Simulation summary

At the effective-mass theory with HSE06 parameters and dopant level level, strained Si:As (N_As = 3×10¹⁴ cm⁻³, ε = −0.4%) shows a binding energy of 36.9 meV and an rms radius r_rms of 3.07 nm.

At the VASP (PBEsol) level, GaAs doped with germanium to 5×10¹⁶ cm⁻³ and strained by +0.3% shows a binding energy of 24.5 meV, an rms radius r_rms of 4.04 nm and a carrier freeze-out temperature of 108 K.